We ran GGA-PBEsol on CdZn3O4 [Cm] and found that its θ_D from elastic constants is 321.3 K.

When Zr substituting for Hf in Hf3GeO8 [P-43m] (16.7% Zr) is calculated with GGA-PBE, the unit-cell parameter a is 5.081 angstrom, the average distance from the impurity site to the 8 nearest atoms is 2.236 angstrom and the change in average atomic volume is 0.236 %.

We ran LDA on a 2D sheet of Se4 Sn1 Zr1 [P2/m, No. 10] (1 ML) (remark: doubtful: it includes the strain energy of another functional's geometry) and found that its enthalpy of formation is -0.72 eV/atom.

When a 2D sheet of Al2 Ga1 In3 Se6 is calculated with HSE06@PBE (remark: doubtful), the IP is 6.37 eV.

We ran GGA-PBE on TiTaGe2 [Amm2] and found that its volume per atom is 16.7 A^3/atom.

We ran LDA on Ta [Im-3m, No. 229] and found that its ν_VRH is 0.363, its longitudinal sound velocity v_l (polycrystalline) is 4.294 km s⁻¹, its polycrystalline transverse sound velocity is 1.993 km s⁻¹ and its θ_D from elastic constants is 259.3 K. Experimentally, it has a Poisson's ratio of 0.35 (bcc, soft annealed), a longitudinal speed of sound of 4.158 km/s (cubic, 0 K), a transverse speed of sound of 2.03 km/s and a Debye temperature of 245 K (bcc, 298 K).

When the (100) surface of SnPb3Se2Te2 [C2/m] (21.6 Å film) is calculated with GGA-PBEsol, the IP is 3.92 eV.

We ran PBE+D4 on the neutral Se_S defect (site 3 of 4) in Cd3 Hg2 S4 Se1 [Cm, No. 8] (30-atom cell, chemical potentials of the pure elements) (remark: doubtful: it includes the strain energy of another functional's geometry) and found that its defect formation energy is 0.18 eV.